Crystal  Symmetry  Case  Method  Remark  Result
InZn$_{3}$Ca$_{2}$  Cm  -  r2SCAN  -  cell volume per atom 22.3 Å^3/atom
Ni2AgSi  P4/mmm  (110) surface, 3.9 Å film  LDA  doubtful: it includes the strain energy of another functional's geometry  surface energy γ 1.84 J/m2